Computed values

We ran RPBE//r²SCAN+rVV10 on the etch step (*O)SiCl3 + HCl(g) → *OH + SiCl4(g) (HCl breaking the last Si-O back bond; once the site has reacted with 2 HCl) on (101) surface of α-cristobalite SiO2 with a single-silanol density of 4.9 nm⁻² (computational cell spanning 1.63 nm² in the surface plane) (remark: r2SCAN+rVV10 missed its lab check on barriers) and found that its forward barrier from the adsorbed state is 2.05 eV, its transition-state energy relative to the separated reactants is 1.91 eV and its reverse activation energy relative to the adsorbed products is 1.88 eV.

When the reaction SiHCl2* → SiHCl* + Cl* (decomposition of an adsorbed fragment; the group's Cl moves to a surface Ge atom that is bonded to its site, and its Si atom bonds to a surface Ge atom that is bonded to its site) at neighbouring atoms of two dimers in one row (Ge-SiHCl2 and Ge-H) on otherwise adsorbate-free Ge(001)-(2×1) (cell cross-section 2.56 nm² parallel to the surface) is calculated with rev-vdW-DF2//r²SCAN+rVV10 (remark: r2SCAN+rVV10 missed its lab check on barriers; a state with two lone dangling bonds may have a lower, spin-polarized form; the reference surface relaxed to a lower form), the E_a is 0.81 eV and the reverse activation energy is 0.28 eV.

We ran rev-vdW-DF2 on r²SCAN+rVV10 geometries on the reaction Ge-O + NH3 → Ge-NH2 + H-O of one molecule with one Ge-O bond in GeO2 (amorphous) (at a representative 1.76 Å bond whose attacked Ge binds O at 1.76, 1.76, 1.76 and 1.77 Å and whose leaving O binds 2 Ge at 126° to the bond) (remark: barely checked against measurements; a learned potential made the glass; other bonds change too; probably about 0.2 eV too low, to judge by coupled cluster on molecules; the highest of 2 saddles; includes the molecule's move from another atom, where it may react more easily; a higher saddle may lie on the way) and found that its activation energy relative to the molecule's lowest-energy state next to the bond is 1.70 eV.

We ran RPBE//r²SCAN+rVV10 on the etch step (*N)HfF3 + HCl(g) → *NH + HfClF3(g) (HCl breaking the last Hf-N back bond; once the site has reacted with 2 HF; Hf in place of the reacting Si atom; the site also has a dative bond to *NH2) on β-Si3N4(0001) terminated with 6.0 NH2/nm² and 6.0 NH/nm² (simulation cell with a 1.50 nm² cross-section parallel to the surface) (remark: r2SCAN+rVV10 missed its lab check on barriers; a higher saddle may lie on the way) and found that its activation energy E_a, referenced to the adsorbed state is 1.65 eV, its transition-state energy relative to the separated reactants is 1.16 eV, its reverse activation energy from the adsorbed products is 2.04 eV and its overall energy barrier, desorption included (largest energy rise from any state to any later state) is 1.65 eV.

We ran RPBE//r²SCAN+rVV10 on the reaction NH3(g) → NH2* + H* (dissociative adsorption) at two neighbouring top atoms (bare C and bare C) on otherwise H-terminated diamond (111) surface (cell cross-section 0.88 nm² parallel to the surface) (remark: r2SCAN+rVV10 missed its lab check on barriers; a spin crossing wasn't calculated; its electronic state is in doubt) and found that its E_a (relative to the adsorbed state) is 0.62 eV and its reverse activation energy is 3.13 eV.

We ran RPBE//r²SCAN+rVV10 on the reaction O-H* + TiI4 → O-TiI3* + HI (first ligand exchange) on hydroxylated monoclinic HfO2(-111), with 2.3 terminal OH and 2.3 bridging OH per nm² (1.31 nm² cell) (remark: r2SCAN+rVV10 missed its lab check on barriers; a lower path may exist) and found that its energy barrier from an intermediate is 0.97 eV, its transition-state energy relative to the separated reactants is 1.00 eV, its barrier for the reverse step from an intermediate is 0.95 eV and its overall activation energy (maximum energy increase from any state to any later state, including desorption) is 1.00 eV.

When the reaction O-H* + SnCl4 → O-SnCl3* + HCl (first ligand exchange) on hydroxylated wurtzite ZnO(0001) bearing 5.6 bridging OH groups per nm² (calculated in a cell of 1.08 square nanometers) is calculated with rev-vdW-DF2//r²SCAN+rVV10 (remark: r2SCAN+rVV10 missed its lab check on barriers; other bonds change too; the polar slab has an unscreened field), the energy barrier from an intermediate is 1.37 eV, the transition-state energy relative to the separated reactants is -1.69 eV, the barrier for the reverse step from an intermediate is 1.04 eV and the overall activation energy (maximum energy increase from any state to any later state, including desorption) is 1.94 eV.

We ran r²SCAN on r²SCAN+rVV10 geometries on the reaction Si-OH + H2S → Si-SH + H2O of one molecule with one Si-OH bond in amorphous SiO2 with one OH group per six Si atoms (Si36O75H6 model) (via the lowest-energy TS located among the bonds studied) (remark: barely checked against measurements; the glass is a bond-switching model; probably about 0.2 eV too low, to judge by coupled cluster on molecules) and found that its activation energy relative to the molecule's lowest-energy state next to the bond is 1.68 eV.

When the reaction Ga(CH3)3(g) + H* → Ga(CH3)2* + CH4(g) (exchange with a surface group; the two bonds swap partners) at a surface Ge atom next to Si on H-saturated Si(001)-(2×1) surface (calculated in a cell of 2.36 square nanometers) is calculated with rev-vdW-DF2//r²SCAN+rVV10 (remark: not checked against measurements), the forward barrier from the adsorbed state is 0.80 eV, the transition-state energy relative to the separated reactants is 0.37 eV, the reverse activation energy relative to the adsorbed products is 1.66 eV and the overall activation energy (maximum energy increase from any state to any later state, including desorption) is 0.80 eV.

When the reaction AsH2C(CH3)3(g) → AsHC(CH3)3* + H* (dissociative adsorption) at two neighbouring top atoms (bare Si and bare Si) on H/Si(111) surface, H-covered everywhere but the reaction site (cell cross-section 1.15 nm² parallel to the surface) is calculated with HSE06-D3(BJ)//r²SCAN+rVV10 (remark: r2SCAN+rVV10 missed its lab check on barriers), the E_a (relative to the adsorbed state) is 0.06 eV, the transition-state energy relative to the separated reactants is -1.40 eV and the reverse activation energy is 1.51 eV.

When the reaction O-H* + SiBr4 → O-SiBr3* + HBr (first ligand exchange) on hydroxylated α-Al2O3(0001), with 15.3 bridging OH per nm² (1.37 nm² cell) is calculated with rev-vdW-DF2//r²SCAN+rVV10 (remark: r2SCAN+rVV10 missed its lab check on barriers), the forward barrier from the adsorbed state is 0.91 eV, the transition-state energy relative to the separated reactants is 0.42 eV and the overall activation energy (maximum energy increase from any state to any later state, including desorption) is 0.91 eV.

When the ligand transfer F* + SiHCl(CH3)2 → Cl* + SiHF(CH3)2, which hands Cl to a top Pb atom (originally bonded to 7 F) on (111) crystal plane of beta-phase PbF2, as a surface (simulation cell with a 1.35 nm² cross-section parallel to the surface) is calculated with ωB97M-V//r²SCAN+rVV10 (remark: r2SCAN+rVV10 missed its lab check on barriers), the activation energy E_a, referenced to the adsorbed state is 0.49 eV and the transition-state energy relative to the separated reactants is -0.01 eV.

When the etch step CH3Cl(g) → CH3 (on 1 Au) + Cl (on 3 Au) (CH3Cl breaking its C-Cl bond) on bare Au(111) (1.16 nm² cell) is calculated with RPBE//r²SCAN+rVV10 (remark: not checked against measurements), the activation energy E_a, referenced to the adsorbed state is 1.83 eV, the transition-state energy relative to the separated reactants is 2.05 eV, the reverse activation energy is 1.30 eV and the overall barrier (largest rise from any state to a later one) is 2.05 eV.

We ran r²SCAN+rVV10 on the reaction O-H* + ZnEt2 → O-ZnEt* + C2H6 (first ligand exchange) on hydroxylated β-Ga2O3(010) facet with 5.8 terminal OH and 5.8 bridging OH per square nanometre (calculated in a cell of 1.37 square nanometers) (remark: this method missed its lab check on barriers) and found that its forward barrier from the adsorbed state is 0.36 eV, its transition-state energy relative to the separated reactants is -0.68 eV, its reverse activation energy relative to the adsorbed products is 1.84 eV and its overall activation energy (maximum energy increase from any state to any later state, including desorption) is 0.37 eV.

When the reaction GaCl3(g) → GaCl2* + Cl* (dissociative adsorption; GaCl2 goes to the As atom and Cl to the Ga atom) at two bonded surface atoms (bare Ga and bare As) on clean (2×2)-reconstructed GaAs(111)A surface (cell cross-section 1.66 nm² parallel to the surface) is calculated with HSE06-D3(BJ)//r²SCAN+rVV10 (remark: r2SCAN+rVV10 missed its lab check on barriers), the E_a (relative to the adsorbed state) is 0.09 eV and the transition-state energy relative to the separated reactants is -1.93 eV.

When the reaction Si2H6(g) + H* → SiH3* + SiH4(g) (exchange with a surface group; the molecule's Si atom gives one of its own H atoms to the leaving group, and takes the surface's) at a surface Sn atom next to Ge on Ge(001)-(2×1)-H surface (cell cross-section 2.56 nm² parallel to the surface) is calculated with ωB97M-V//r²SCAN+rVV10 with a CCSD(T) cluster correction (remark: not checked against measurements), the E_a (relative to the adsorbed state) is 2.01 eV, the transition-state energy relative to the separated reactants is 1.55 eV, the reverse activation energy from the adsorbed products is 2.30 eV and the overall activation energy, largest rise from any state to a later one, with desorption included is 2.01 eV.